formula & space group & functional & result \\
\hline
C9H9NO2 & P-1, No. 2 & r2SCAN+rVV10 & bulk modulus 13 GPa \\
TlCdBr2Cl & P4/mmm, No. 123 & r2SCAN + spin-orbit coupling & r2SCAN gap with the coupling 1.80 eV \\
Ca5Ni6Ge6 & Im-3m, No. 229 & r2SCAN & colour CIELAB (L*) 76; colour CIELAB (a*) -2; colour CIELAB (b*) 12; colour CIELAB (C*) 13 \\
MgVSiO5 & Cc & r2SCAN+U & effective density of valence states at 300 K 2.3e+20 per cm³; distance to the next valence band of its spin 0.01 eV; distance to the valence top of the other spin 1.40 eV \\